Calculated properties

Formula  Space group  Case  Method  Remark  E_form [eV atom⁻¹]
BeCu2SiSe4  Amm2  -  PET-MAD-S 1.6 (machine-learned potential)  -  -0.45
3R-ScCuO₂  -  -  MACE-MPA-0+D3(BJ) (machine-learned potential)  -  -2.51
GaInSc₄S₂  P3̄m1  superlattice with a 2 + 2 repeat  HSE06  doubtful: it includes the strain energy of another functional's geometry  -1.29
WReTe₄  P3̄m1  superlattice with a 2 + 2 repeat  LDA  doubtful: it includes the strain energy of another functional's geometry  0.06
Rb2AlGaS4  Pm  2 + 2 superlattice  r2SCAN  -  -1.35
IrCd2Sn2  Aea2  1 + 1 superlattice  PET-OMat-S (machine-learned potential)  -  -0.02
AlLaTe₂  Pm  -  r2SCAN  -  -1.23
RuNiNb₂  P4/mmm  superlattice with a 1 + 1 repeat  WC  -  -0.18
Ru₄Cu  C2/m  -  r2SCAN  -  0.20
ScCd₂N  R3̄m  -  PET-MAD-S 1.6 (machine-learned potential)  -  0.28
Rh₂CaSrO₂  Pmmm  superlattice with a 2 + 2 repeat  optB88-vdW  doubtful: it includes the strain energy of another functional's geometry  -1.54
MoNbAs₂  Imm2  superlattice with a 1 + 1 repeat  HSE06  -  -0.57
GaInTiHf  P4mm  -  r2SCAN+SOC  -  -0.37
SnAg₂P₂  P3̄m1  -  RPA@r2SCAN  -  0.19
Mg₂SrBaP₂H₂  P3m1  superlattice with a 2 + 2 repeat  LDA  doubtful: it includes the strain energy of another functional's geometry  -0.94
AlTiW₂Ta₄  P4/mmm  superlattice with a 1 + 1 repeat  HSE06  -  -0.09